According to r2SCAN, the (010) surface of ScTaO4 in Pnc2 (ending in O over O and ScTa) has an outward relaxation of surface O atoms relative to the slab center of -0.05 angstrom. According to r2SCAN, the (001) surface of Ba3IrO7 in P4/mbm (ending in half a plane of Ba2O over 2 O) has an outward relaxation of surface Ba atoms relative to the slab center of -0.26 angstrom and an outward relaxation of surface O atoms relative to the slab center of -0.47 angstrom. At the r2SCAN with HSE06 band edges level, V_Ni in Ta2Ni3S8 in #55 (2a site at x = 0, y = 0, z = 0, growth conditions giving the lowest defect formation energy) (remark: further charges may be stable) shows a defect formation enthalpy with the Fermi energy at midgap of 1.89 eV. At the r2SCAN with HSE06 band edges level, Al on Zr's site in Ag2Zr(SeO3)2F2 in Cmce (in equilibrium with the phases into which the crystal would decompose) (remark: further charges may be stable) shows a defect formation enthalpy with the Fermi energy at midgap of 1.75 eV. According to r2SCAN+rVV10 with HSE06 band edges, Dy_i in TlDySe2 in #166 (optimal growth conditions for forming the defect) has a defect formation enthalpy with the Fermi energy at midgap of 3.20 eV. According to r2SCAN, neutral V_O in Sr2Nb2O7 in #36 (4a site (0, 0.3, 0.21), O-rich conditions) has an unrelaxed E_form of 6.79 eV. According to r2SCAN+U, the (11-1) surface of Cs2K4Fe2O5 in C2/m (ending in Cs over K) has a tensile surface stress τ averaged over in-plane directions of 0.5 N/m. According to r2SCAN+U, neutral V_P in β-CrPO4 (P-rich growth conditions) has an unrelaxed E_form of 14.63 eV and a change in net magnetic moment of 1 μB. At the r2SCAN with HSE06 band edges level, N_O in Zn2BeO3 in #44 (Wyckoff position 4d (0, 0.15, 0.21)) shows an acceptor level (0/-) above Ev of 2.05 eV and an acceptor level (0/-) below Ec of 1.52 eV. According to r2SCAN, a random solid solution of Ba2Ta7.5Nb7.5O32 in #148 has a volume of 12.8 Å3/atom. According to r2SCAN+U, the (001) facet of Mg2VO4 in #141 (half a layer of Mg2O4 termination above V and Mg2O4) has a surface energy per unit area of 1.07 J/m^2. At the r2SCAN level, the (201) facet of Sc2Pt2In in #127 (Pt termination above Sc) shows an outward relaxation of surface Pt atoms relative to the slab center of -0.26 angstrom. According to r2SCAN, Ba2CaMoO6 in Fm-3m has a nearest-neighbour bond length d(Mo–O) of 1.92 angstrom, a nearest-neighbour bond length d(Ca–O) of 2.28 angstrom and a nearest-neighbour bond length d(Ba–O) of 2.97 angstrom. At the r2SCAN with HSE06 band edges level, N on Se's site in Mg2Zn3SeS4 in I-4m2 (remark: further charges may be stable) shows a number of unpaired electrons in the 0 charge state of 1 and a number of unpaired electrons in the -1 charge state of 0.00. According to r2SCAN+U, the (10-1) surface of Co2B2O5 in P-1 (ending in O over Co) has a surface energy per unit area of 0.69 J/m^2. At the r2SCAN level, the (010) facet of CuAlTeS in #9 (Cu termination above TeS) shows a theoretical Eg(surface) of 1.23 eV. According to r2SCAN with HSE06 band edges, V_N in Ba4B2ON4 in #64 (optimal growth conditions for forming the defect) (remark: further charges may be stable) has a defect formation enthalpy with the Fermi energy at midgap of 0.32 eV. According to HSE06, the V_As-Si_As associate in cubic BAs (remark: Si_As–v_As(-1) can rearrange into a lower defect; Si_As–v_As(-2) can rearrange into a lower defect) has a double acceptor level (-/2-) above Ev of 1.67 eV and a double acceptor level (-/2-) below Ec of 0.16 eV. According to r2SCAN, a neutral Mg vacancy in Ag2MgSnS4 in I-4 (Mg-rich) has a change in net magnetic moment of 0.0 μB. At the r2SCAN+rVV10 with HSE06 band edges level, V_Cd in ordered Mg0.2Cd0.8Te in #119 (4e (0, 0, 0.2)) (remark: further charges may be stable) shows a spectral width of the emission at T = 300 K (e⁻ capture, initial q = -1) of 0.32 eV. At the r2SCAN+rVV10 with HSE06 band edges level, N_Se in Al2TeSe2 in #109 (remark: further charges may be stable) shows a zero-phonon energy for electron capture at a centre of charge 0 of 2.60 eV, a Franck–Condon shift for electron capture at charge 0 of 0.30 eV, a mean phonon energy ħω for electron capture at q = 0 of 34 meV, a classical electron capture barrier ΔEb (initial charge 0) of 4.36 eV, a photoluminescence peak energy for radiative recombination of a conduction-band electron with the defect in charge state 0 of 2.30 eV and a spectral width of the emission at T = 300 K (e⁻ capture, initial q = 0) of 0.32 eV. At the DD-RSH-CAM level, N_Te in MgInAlTe4 in #82 (remark: further charges may be stable) shows an acceptor level (0/-) above Ev of 0.69 eV and an acceptor level (0/-) below Ec of 1.83 eV. At the HSE06 level, Cl_Se in AgInP2Se6 in #163 shows a transition level (+/-) above Ev of 0.92 eV and a transition level (+/-) below Ec of 0.52 eV. According to r2SCAN with HSE06 band edges, F_O in palmierite-type Ba3V2O8 (6c position, (x, y, z) = (0, 0, 0.33), growth chemical potentials minimizing the defect's E_form) has a defect formation enthalpy with the Fermi energy at midgap of -0.04 eV. At the r2SCAN level, the (001) facet of SrIr2As2 in #139 (As termination above 2 Ir) shows a work function Φ of 4.42 eV. At the r2SCAN level, the (10-10) surface of DyMn6Sn6 in P6/mmm (ending in 2 Sn over 4 Mn) shows a work function Φ of 4.43 eV. At the HSE06 level, PuSnCl5 in #11 shows a theoretical monolayer energy gap of 3.26 eV. At the HSE06 level, Mg on Y's site in YCuSe2 in C2/m shows an acceptor level (0/-) above Ev of 0.04 eV and an acceptor level (0/-) below Ec of 1.93 eV. At the r2SCAN+rVV10 level, LiCrP2S6 in C2/c shows a volume of 20.4 Å3/atom. At the r2SCAN level, a random solid solution of SrZrxSn1−xO3 (x = 0.75) in #140 (remark: The cell didn't keep the structure that is given, since the atoms of one kind of site moved 0.35 Å together, so its values are those of a distorted form) shows a ⟨Zr–O⟩ bond length of 2.09 angstrom and a ⟨Sn–O⟩ bond length of 2.07 angstrom. According to HSE06, Cu_Zn in AgCuZnSiTe4 in #82 has an acceptor level (0/-) above Ev of 0.04 eV and an acceptor level (0/-) below Ec of 0.94 eV. At the r2SCAN+rVV10 level, BiInS2 in #156 shows a nearest-neighbour bond length d(Bi–S) of 2.72 angstrom and a nearest-neighbour bond length d(In–S) of 2.87 angstrom.